{"compound": "monoclinic YScIn4N6", "space_group": "Cm, no. 8", "method": "PBEsol", "formation enthalpy [eV atom⁻¹]": -0.6}
{"compound": "HfMoN2", "space_group": "P-6m2", "method": "vdW-DF-cx", "formation enthalpy [eV atom⁻¹]": -1.3}
{"compound": "orthorhombic CuGaSTe", "space_group": "Aem2, no. 39", "method": "PET-MAD-S 1.6 (machine-learned potential)", "formation enthalpy [eV atom⁻¹]": -0.5}
{"compound": "MAX-phase Ti2AlN", "method": "r2SCAN", "remark": "doubtful: it includes the strain energy of another functional's geometry", "formation enthalpy [eV atom⁻¹]": -1.3}
{"compound": "orthorhombic CrGe2Se3", "space_group": "Immm, no. 71", "method": "LDA", "remark": "doubtful: it includes the strain energy of another functional's geometry", "formation enthalpy [eV atom⁻¹]": -0.2}
{"compound": "monoclinic HfTiTaNbN4", "space_group": "P2/m, no. 10", "method": "PBE", "remark": "doubtful: it includes the strain energy of another functional's geometry", "formation enthalpy [eV atom⁻¹]": -1.3}
{"compound": "monoclinic Sr2HfRuO6", "space_group": "C2/m, no. 12", "method": "LAK", "remark": "doubtful: it includes the strain energy of another functional's geometry", "formation enthalpy [eV atom⁻¹]": -3.0}
{"compound": "HfTaN2", "space_group": "P-6m2", "method": "PBE", "formation enthalpy [eV atom⁻¹]": -1.4}
{"compound": "trigonal GePb2C3", "space_group": "P3m1, no. 156", "method": "PET-MAD-S 1.6 (machine-learned potential)", "remark": "doubtful: it includes the strain energy of another functional's geometry", "formation enthalpy [eV atom⁻¹]": 1.4}
{"compound": "tetragonal MgCdTe2", "space_group": "I-42d, no. 122", "method": "SevenNet-l3i5 (machine-learned potential)", "formation enthalpy [eV atom⁻¹]": -0.7}
{"compound": "Sr2RuSnO6", "space_group": "C2/m", "method": "r2SCAN+rVV10", "remark": "doubtful: it includes the strain energy of another functional's geometry", "formation enthalpy [eV atom⁻¹]": -2.3}
{"compound": "rhombohedral PbSi4Ge5", "space_group": "R3m, no. 160", "method": "PBE", "formation enthalpy [eV atom⁻¹]": 0.1}
{"compound": "tetragonal Ti4CP", "space_group": "I-4m2, no. 119", "method": "SevenNet-l3i5 (machine-learned potential)", "formation enthalpy [eV atom⁻¹]": -0.6}
{"compound": "tetragonal Sr4TiV2O10", "space_group": "I4/mmm, no. 139", "method": "PBE+U", "formation enthalpy [eV atom⁻¹]": -3.1}
{"compound": "Na2FCl", "space_group": "P4/mmm", "method": "PBE+D3(BJ)", "formation enthalpy [eV atom⁻¹]": -2.3}
{"compound": "Ge5C3", "space_group": "P3m1", "method": "LDA", "formation enthalpy [eV atom⁻¹]": 1.1}
{"compound": "monoclinic LuSbAs", "space_group": "C2, no. 5", "method": "rSCAN", "remark": "doubtful: it includes the strain energy of another functional's geometry", "formation enthalpy [eV atom⁻¹]": -0.8}
{"compound": "hexagonal BaZrTe3", "space_group": "P6_3/mmc, no. 194", "method": "MACE-MPA-0 (machine-learned potential)", "formation enthalpy [eV atom⁻¹]": -1.2}
{"compound": "tetragonal Sr2GaVO6", "space_group": "P4/mmm, no. 123", "method": "PW91", "remark": "doubtful: it includes the strain energy of another functional's geometry", "formation enthalpy [eV atom⁻¹]": -2.5}
{"compound": "orthorhombic Pd5Pb3", "space_group": "Pbam, no. 55", "method": "PBE", "formation enthalpy [eV atom⁻¹]": -0.2}
{"compound": "hexagonal TiMoSe2O2", "space_group": "P-6m2, no. 187", "method": "PBE", "remark": "doubtful: it includes the strain energy of another functional's geometry", "formation enthalpy [eV atom⁻¹]": -1.1}
{"compound": "monoclinic SnWO5", "space_group": "Pm, no. 6", "method": "LAK", "remark": "doubtful: it includes the strain energy of another functional's geometry", "formation enthalpy [eV atom⁻¹]": -2.1}
{"compound": "tetragonal LaNi2Ge2", "space_group": "I4/mmm, no. 139", "method": "LAK", "remark": "doubtful: it includes the strain energy of another functional's geometry", "formation enthalpy [eV atom⁻¹]": -0.6}
{"compound": "orthorhombic Zr2HfSiO8", "space_group": "Cmm2, no. 35", "method": "RPBE", "remark": "doubtful: it includes the strain energy of another functional's geometry", "formation enthalpy [eV atom⁻¹]": -3.0}